Computed values

cubic palladium diselenide(0 0 1) surface, 9.3 Å film by PBEsol (remark: doubtful) -> near-Fermi-level density of states (DOS, window half-width ≈ 0.2 eV) 0.455 states/eV per atom
RbCd3HgAs3 [No. 25] by MACE-MPA-0 (machine-learned potential) -> formation energy per atom -0.18 eV/atom
L10 CoPt [P4/mmm], (101) surface, 13.1 Å film by WC (remark: doubtful: it includes the strain energy of another functional's geometry) -> γ_surf 2.04 J m⁻²
PtPdSi2(0 1 0) surface [No. 26], 18.0 Å film by r2SCAN -> near-Fermi-level density of states (DOS, window half-width ≈ 0.2 eV) 0.403 states/eV per atom
GeO2 (germanium dioxide), (100)-cut slab, about 11 Å thick, with S for the outermost O by PBE -> calculated energy gap 0.00 eV
HgZnSeTe [No. 160] by PET-MAD-S 1.6+D3(BJ) (machine-learned potential) (remark: without LO-TO splitting) -> highest optical phonon frequency at Γ 180 cm^-1
Y2ScNbO7 [Cm], (010) surface, 4.8 Å film by MACE-MPA-0 (machine-learned potential) -> γ_surf 1.34 J m⁻²
Zr2Si [I4/mcm], (101) surface, 10.3 Å film by PBE -> near-Fermi-level density of states (DOS, window half-width ≈ 0.2 eV) 0.783 states/eV per atom
Fe2PCl [No. 99], nanosheet, 1 layer by rev-vdW-DF2 (remark: doubtful) -> mean NN distance 2.185 Å, out-of-plane distance between the outermost atoms 2.481 Å, a-axis lattice constant 3.601 Å
Bi3YLu2O9 [No. 157] by SevenNet-0 (machine-learned potential) -> formation energy per atom -2.37 eV/atom
ordered In0.25Al0.75N [No. 156], neutral interstitial O atom, 32-atom cell by SCAN -> calculated largest energy gap near the Fermi level 1.694 eV, calculated highest occupied to lowest unoccupied eigenvalue gap 1.694 eV
InGaAl4P4As2 [No. 5] by r2SCAN (remark: doubtful) -> electron effective mass m* 0.37 m_e
WTi3Si4 [No. 25], Mn at the Ti position (site 1 of 3), 1 in 12 by r2SCAN -> a-axis lattice constant 3.055 Å, lattice parameter b 7.975 Å, c lattice constant 4.776 Å, mean dopant-site bond length (CN = 12) 2.699 Å, change in cell volume per atom -1.432 %
TiV3Co2Pd2Si4 [No. 6] by PBEsol -> mean separation ⟨d⟩ between cobalt and its 4 closest neighbors 2.266 Å, mean separation ⟨d⟩ between palladium and its 4 closest neighbors 2.386 Å
2H-silver indium oxide, Pb at the In position, 1 in 8 by RPBE -> calculated highest occupied to lowest unoccupied eigenvalue gap 0.000 eV
AgSbBr4 [P2/m], neutral Ag interstitial, 24-atom cell, from the pure elements by PBE+D3(BJ) -> formation enthalpy 1.38 eV